DFT results

| crystal | space group | system | method | remark | result | lab value |
|---|---|---|---|---|---|---|
| L12-ordered Pt₃Co | - | - | HSE | - | density of electronic states g(E) within roughly 0.4 eV on either side of the Fermi level 0.551 states/eV per atom; spin polarisation near the Fermi level -1.74 %; maximum local spin moment 2.480 μ_B | ordered moment 1.64 μB (Cu3Au type, for Co, atomically ordered) |
| BiAgMg | - | (110)-cut slab, about 12 Å thick, with Hg for the outermost Ag | r²SCAN | - | density of electronic states g(E) within roughly 0.2 eV on either side of the Fermi level 0.412 states/eV per atom | - |
| Zr₂HfCa₃N₆ | C2/m | S dopant on a N site (SN) (next to 3 Ca, 2 Hf and 1 Zr), 1 in 18 | PET-OMat-S (machine-learned potential) | - | energy of substitution 0.2 eV | - |
| Ac₂MgO₄ | I4/mmm | neutral Mg vacancy (VMg), 35-atom cell | GGA-PBEsol | doubtful: the moment doesn't fit the electron count, so bands are partly filled on this k-mesh | total spin magnetic moment of the cell 1.639 μ_B; maximum local spin moment 0.216 μ_B | - |